Computed values

Mo3Pt4Co (space group Cmm2) by PBEsol -> elastic Debye temperature 360.0 K
MgCdZnSe3 (space group P63mc) by PBEsol -> elastic Debye temperature 217.7 K
GdOH (space group R-3m) by r2SCAN -> elastic Debye temperature 399.2 K
CsSrSb (space group P63/mmc) by r2SCAN -> elastic Debye temperature 183.6 K
Cs2K2Mg4Sb3As (space group I4mm) by r2SCAN -> elastic Debye temperature 185.9 K
La3Pb7 (space group Cmmm) by r2SCAN -> elastic Debye temperature 170.5 K
Zr5C4O (space group Immm) by PBEsol -> elastic Debye temperature 695.8 K
FeCoMn (space group Pnma) by PBEsol -> elastic Debye temperature 687.1 K